Calculations on LaRh3O6 in No. 62 with r2SCAN meta-GGA yield a net magnetization of 0.00 μ_B/atom.
Calculations on CuZn2Ga in No. 25 with r²SCAN+rVV10 yield a net magnetization of 0.00 μ_B/atom.
With r2SCAN meta-GGA, we obtain for Sc3HgO in No. 221 a net magnetization of 0.00 μ_B/atom.
With HSE06 hybrid DFT, we obtain for NaPa3O8 in No. 221 a net magnetization of 0.00 μ_B/atom.
With r²SCANh, we obtain for NaNb3O5F6 in No. 182 a net magnetization of 0.00 μ_B/atom.
Calculations on In2Ga3O6N in No. 44 with r2SCAN meta-GGA yield a net magnetization of 0.00 μ_B/atom.
Calculations on silicon monophosphide (SiP) in No. 188 with r²SCAN+rVV10 yield a net magnetization of 0.00 μ_B/atom.
Calculations on ordered In0.5GaAl0.5BiSb in No. 160 with r2SCAN meta-GGA yield a net magnetization of 0.00 μ_B/atom.
With r²SCAN+rVV10, we obtain for B2AsP in P-4m2 a net magnetization of 0.00 μ_B/atom.
Calculations on InNbO3 in R3m with r2SCAN meta-GGA yield a net magnetization of 0.00 μ_B/atom.
Calculations on Bi2InTe4 in R-3m with optB86b-vdW yield a net magnetization of 0.00 μ_B/atom.
Calculations on AgCuAl2S4 in No. 121 with HSE06 hybrid DFT yield a net magnetization of 0.00 μ_B/atom.
Calculations on In18O19 in Imm2 with r²SCANh yield a net magnetization of 0.00 μ_B/atom.
Calculations on MnOs2Al3Ge2 in No. 123 with r2SCAN meta-GGA yield a net magnetization of 0.00 μ_B/atom.
Calculations on NaLaTaVO6 in No. 7 with r²SCAN+U yield a net magnetization of 0.00 μ_B/atom.
Calculations on Cu2CdTiS4 in No. 7 with r2SCAN meta-GGA yield a net magnetization of 0.00 μ_B/atom.
Calculations on Ti3SnO8 in No. 10 with B3LYP yield a net magnetization of 0.00 μ_B/atom.
Calculations on In4Bi3Sb in No. 225 with r²SCAN+rVV10 yield a net magnetization of 0.00 μ_B/atom.
With r2SCAN meta-GGA, we obtain for Cu4ZnSn in No. 216 a net magnetization of 0.00 μ_B/atom.
Calculations on Ti23N40 in No. 139 with r2SCAN meta-GGA yield a net magnetization of 0.00 μ_B/atom.
With r2SCAN meta-GGA, we obtain for MoTc2C2 in P63/mmc a net magnetization of 0.00 μ_B/atom.
With r2SCAN meta-GGA, we obtain for TlPaO3 in Pm-3m a net magnetization of 0.00 μ_B/atom.
With r2SCAN meta-GGA, we obtain for Ba3HfTi2O9 in No. 164 a net magnetization of 0.00 μ_B/atom.
With r2SCAN meta-GGA, we obtain for ScPt2Al in No. 194 a net magnetization of 0.00 μ_B/atom.